First-principles data

compound, theory, result
interstitial Pd inside the layer in free-standing monolayer 2H-WSe2, HSE, favoured charge state q for EF in the middle of the gap 0.00 e; largest stable q (signed) 1 e; lower end of the range of stable charges -2 e
vacancy of S beside a vacancy of S across the layer in free-standing monolayer 2H-WS2, r2SCAN+rVV10, favoured charge state q for EF in the middle of the gap 0.00 e
Au on N's site in free-standing monolayer h-BN, HSE, favoured charge state q for EF in the middle of the gap 0.00 e; largest stable q (signed) 1 e; lower end of the range of stable charges -1 e
Al adsorbed on free-standing single-layer 2H-MoS₂, HSE, favoured charge state q for EF in the middle of the gap 1 e; largest stable q (signed) 1 e; lower end of the range of stable charges 0.00 e
C adsorbed on free-standing single-layer 2H-MoTe₂, HSE, favoured charge state q for EF in the middle of the gap 0.00 e; largest stable q (signed) 1 e; lower end of the range of stable charges 0.00 e
Co interstitial inside the layer of free-standing monolayer 2H-MoSe₂, rev-vdW-DF2, favoured charge state q for EF in the middle of the gap 0.00 e